Task: estimate the r2SCAN with hybrid band edges result for 4H-SiC covered by Hf$_{0.9}$Nb$_{0.1}$O$_{2.05}$ (remark: a learned potential made the glass; this method failed a lab check: barrier for electrons).
Answer: conduction-band offset (Hf$_{0.9}$Nb$_{0.1}$O$_{2.05}$ minus 4H-SiC) 0.755 eV

Task: estimate the DFT (r2SCAN) result for Sn in place of Si at the interface of NiSi(010) on Si(001) (0.84×10¹⁴ per cm²) (remark: an idealized interface; this method failed its lab check).
Answer: segregation energy relative to bulk silicon -0.39 eV, bulk-to-interface segregation energy ΔE$_{seg}$ (NiSi bulk reference) -0.90 eV and electron barrier change due to interface doping, Φ$_{Bn}$(doped) − Φ$_{Bn}$(clean) -0.03 eV

Task: estimate the r2SCAN+rVV10 result for P21/m ZrTe3(001) on Pbam PbZrO3(001) (remark: this method failed a lab check: work of separation).
Answer: work per unit area to separate the interface into two free surfaces 0.45 J m-2

Q: What does DFT (r2SCAN) give for single-layer MoS$_{2}$ covered by La$_{0.7}$Nb$_{0.3}$O$_{1.8}$ (remark: a learned potential made the glass; this method failed its lab check)?
A: The volumetric mass density of the gate dielectric is 5.680 g/cm^3 and the insulator ε$_{∞}$ is 4.201.

Q: What does r2SCAN with HSE06 band edges give for VN on Si(111) (remark: this method failed its lab check)?
A: The φ$_{Bn}$ is 0.38 eV and the φ$_{Bp}$ is 0.74 eV.

Q: What does r2SCAN+rVV10 give for the AgMg(110)/B-terminated ScB$_{2}$(0001) (aluminium diboride structure) interface?
A: The reversible work per unit area to separate the interface into two free surfaces is 3.33 J m-2, the adhesion work (no more than twice the surface energy of the metal) is 2.18 J m-2, the contact angle (CA) is 0 degrees and the interfacial separation is 1.90 Å.

Q: What does r2SCAN+rVV10 give for the Rh(111)/Ti-terminated Ti$_{2}$SC(0001) (211 MAX structure) interface (remark: this method failed its lab check)?
A: The reversible work per unit area to separate the interface into two free surfaces is 5.69 J m-2, the adhesion work (no more than twice the surface energy of the metal) is 5.34 J m-2 and the contact angle (CA) is 0 degrees.

Q: What does HSE06 with spin–orbit coupling give for the MgSSe (62.5% Se)/Hg$_{0.5625}$Cd$_{0.1875}$Mg$_{0.25}$S$_{0.9375}$Se$_{0.0625}$ interface (substrate: InP(001))?
A: The conduction-band offset (Hg$_{0.5625}$Cd$_{0.1875}$Mg$_{0.25}$S$_{0.9375}$Se$_{0.0625}$ minus MgS$_{0.375}$Se$_{0.625}$) is -1.651 eV, the valence-band offset (MgS$_{0.375}$Se$_{0.625}$ minus Hg$_{0.5625}$Cd$_{0.1875}$Mg$_{0.25}$S$_{0.9375}$Se$_{0.0625}$) is -0.597 eV, the calculated E$_{g}$(MgS$_{0.375}$Se$_{0.625}$) is 3.686 eV and the calculated E$_{g}$(Hg$_{0.5625}$Cd$_{0.1875}$Mg$_{0.25}$S$_{0.9375}$Se$_{0.0625}$) is 1.438 eV.

Task: estimate the r2SCAN+rVV10 result for the W(100)–single-layer MoSe$_{2}$ interface (remark: the sheet didn't stay whole).
Answer: unrelaxed work of separation W$_{sep}$ 2.418 J m-2, interfacial spacing 2.246 Å, WF of the contact 4.207 eV and vacuum level (VL) shift due to the added sheet 0.314 eV

Q: What does r2SCAN+rVV10 with HSE06 band edges give for a tetragonal ZrS(001)/tetragonal HfO$_{2}$(001) Schottky contact (remark: this method failed a lab check: a barrier's change between two metals on one substrate)?
A: The φ$_{Bn}$ is 1.16 eV and the φ$_{Bp}$ is 5.14 eV.

Q: What does DFT (r2SCAN) give for RuGa on Ga$_{2}$AsSb(001)?
A: The interface energy is 0.71 J m-2.

Q: What does r2SCAN+rVV10 give for the Mo(110)/N-terminated Ta$_{2}$N(0001) (ε-Fe2N structure) interface?
A: The reversible work per unit area to separate the interface into two free surfaces is 4.08 J m-2, the adhesion work (no more than twice the surface energy of the metal) is 4.08 J m-2, the contact angle (CA) is 78 degrees and the interfacial separation is 1.31 Å.

Task: estimate the r2SCAN+rVV10 result for cubic BaTe(100) grown on trigonal Pd$_{3}$P$_{2}$S$_{8}$(0001).
Answer: work per unit area to separate the interface into two free surfaces 0.13 J m-2, minimum atom–atom distance between film and substrate 3.37 Å and interfacial dipole -0.38 eV

Task: estimate the r2SCAN+rVV10 with HSE06 band edges result for a film of cubic BeTe(110) on tetragonal MgSiAs$_{2}$(110) (remark: this method missed its lab check).
Answer: valence-band offset (BeTe minus MgSiAs$_{2}$) 0.21 eV and conduction-band offset (BeTe minus MgSiAs$_{2}$) 0.83 eV

Task: estimate the r2SCAN+rVV10 result for tetragonal SrNb$_{4}$O$_{6}$(001) grown on rhombohedral InSe(0001) (remark: this method failed a lab check: work of separation).
Answer: work per unit area to separate the interface into two free surfaces 0.86 J m-2

Q: What does DFT (r2SCAN) give for TaC on ZnO(000-1)?
A: The interface energy is -1.21 J m-2.

Task: estimate the r2SCAN with HSE06 band edges result for Lu$_{3}$Si$_{5}$ on Si(111), with interfacial Ge (remark: this method failed its lab check).
Answer: φ$_{Bn}$ 0.14 eV and φ$_{Bp}$ 0.98 eV

Task: estimate the r2SCAN+rVV10 result for tetragonal InGaP$_{2}$(100) [zincblende (110)] grown on cubic Ca$_{3}$SnO(110).
Answer: work per unit area to separate the interface into two free surfaces 1.17 J m-2, minimum atom–atom distance between film and substrate 2.69 Å and interfacial dipole 1.94 eV

Task: estimate the DFT (r2SCAN) result for La2Sn5 on SiGe(110).
Answer: interface energy 0.38 J m-2

Task: estimate the r2SCAN+rVV10 result for the CuPd(110)/ZnWO$_{4}$(010) (wolframite structure) interface (remark: this method failed a lab check: a work of adhesion's change between two substrates).
Answer: reversible work per unit area to separate the interface into two free surfaces 1.01 J m-2, adhesion work (no more than twice the surface energy of the metal) 1.01 J m-2 and contact angle (CA) 119 degrees

Task: estimate the r2SCAN+rVV10 with HSE06 band edges result for a film of rhombohedral NiBr$_{2}$(0001) on monoclinic HgCdO$_{2}$(100).
Answer: valence-band offset (NiBr$_{2}$ minus HgCdO$_{2}$) -0.81 eV and conduction-band offset (NiBr$_{2}$ minus HgCdO$_{2}$) 0.62 eV

Task: estimate the r2SCAN+rVV10 with HSE06 band edges result for a film of orthorhombic ZnCl$_{2}$(010) on tetragonal LaCuOS(001).
Answer: valence-band offset (ZnCl$_{2}$ minus LaCuOS) -2.83 eV and conduction-band offset (ZnCl$_{2}$ minus LaCuOS) -0.12 eV

Q: What does r2SCAN+rVV10 give for a SnS/BiClTe heterobilayer?
A: The interlayer binding energy is 15.89 meV/Å², the interlayer spacing is 3.471 Å and the interfacial dipole is 0.005 eV.

Q: What does r2SCAN+rVV10 give for tetragonal MoSi$_{2}$(001) grown on tetragonal Tb$_{2}$O$_{2}$Te(103)?
A: The minimum atom–atom distance between film and substrate is 1.73 Å and the interfacial dipole is 1.28 eV.